Calculated properties

SiO2 in P6_322; r²SCAN; calculated width of the largest electronic gap close to EF: 6.174 eV; calculated gap between the highest occupied and lowest unoccupied levels: 6.174 eV [observed: SiO2 (phase not stated): band gap 9.0 eV (300 K)]
(110)-oriented Ni3In2Bi2 surface in C2/m, 4.0 Å thick layer; GGA-PBEsol; average DOS within approximately ±0.2 eV of the Fermi level: 0.735 states/eV per atom
MgBe2PN in C2/m; GGA-PBEsol; energy relative to the composition-weighted average of MgBe2N2 and MgBe2P2 in their P-3m1 forms: 236.0 meV atom⁻¹
ordered W0.5Mo0.5Se1.5Te0.5 in P3m1, neutral tellurium vacancy defect, 24-atom supercell; rev-vdW-DF2; mean radial shift ⟨Δr⟩ of the defect's first neighbours (negative if inward): -0.127 angstrom; maximum atomic displacement in the host lattice: 0.163 angstrom